Simulation summary

crystal  symmetry  case  theory  remark  theoretical bandgap energy [eV]
triclinic Mn7Mg8CuO24  P-1  -  r2SCAN+U  -  0.4
cubic AlGa3Rh2Co2  Pn-3m  -  r2SCAN  -  0.0
monoclinic Be2Ge2As3P  C2  -  DD-r2SCANH with spin-orbit coupling  -  1.3
orthorhombic AlGa2FeMn2  Pmm2  -  r2SCAN  -  0.0
trigonal IrAl5Bi6Te6O36  P321  -  HSE06  -  3.0
pyrochlore TaTlO3  -  -  HSE06  -  1.0
hexagonal MoTeSe  P-6m2  start: r²SCAN  GW (G₀W₀@r2SCAN)  -  0.7
monoclinic K3C6O2N8H  C2/c  -  HSE06  -  4.2
cubic PdLi2S  F-43m  -  HSE06 with spin-orbit coupling  -  0.1
tetragonal rubidium dititanate  P4/nmm  -  r2SCAN  -  3.3
Cs2Cd2O3  P21/c  -  HSE06  -  2.1
rhombohedral SrRbCl3  R-3  -  DD-RSH-CAM with spin-orbit coupling  -  9.2
tetragonal Ir2CsB2  P4/mmm  -  r2SCAN+rVV10  -  0.0
orthorhombic barium metavanadate  C222  -  HSE06  -  4.5
hexagonal CaLa2O6C  P-62m  -  HSE06  -  5.5
tetragonal V2La3N6  I4/mmm  -  r2SCAN  -  0.0
tetragonal AlGaNa2Se4  I-42m  -  HSEsol  -  3.1
monoclinic Ba3Ti2O8  C2/m  -  r2SCAN+U+rVV10  -  2.2
monoclinic AsPS3  P21/c  -  r2SCAN+rVV10  -  2.3
CsTh2Sb3  P-3m1  -  HSE06  -  0.6
orthorhombic GaZn2SbN4  Pmn21  -  an optimally tuned hybrid with spin-orbit coupling  -  1.8
orthorhombic AlIn2P3  Cmc21  -  r2SCAN  -  1.9
orthorhombic CO2TeF6  Cmmm  -  DD-r2SCANH with spin-orbit coupling  -  8.9
orthorhombic In2Ba3As4  Pnnm  -  HSEsol  -  0.7
tetragonal Sr3BaTe2Se2  P4/nmm  -  HSE06  -  2.2
monoclinic MgHo2GeO6  P21/c  -  HSE06  4f levels left out  6.7
monoclinic TiZn4Ge2SiN8  P2  -  HSE06  -  3.8
monoclinic ZrTe2O6  P21/c  -  HSE06  -  5.0
triclinic Al3GaTe6  P1  -  r2SCAN+rVV10  -  1.3
NaPtGa2  R-3m  -  r2SCAN+rVV10  -  0.0
tetragonal Al5LiTe8  P-42m  -  HSE06  -  1.9
tetragonal TaKSi2O7  P4bm  -  HSE06  -  5.8